DFT results

Within rev-vdW-DF2, IrCl* on O-precovered Ir(111), 9.7 O nm⁻² (in-plane cell area 1.03 nm²) (remark: the layer rearranges into a higher form than its reference, and a lower one may exist; the search may have missed a lower arrangement of the layer) is found to have a shortest bond from adsorbate Ir to surface Ir of 2.64 angstrom and an intra-adsorbate Ir–Cl bond length of 2.22 angstrom.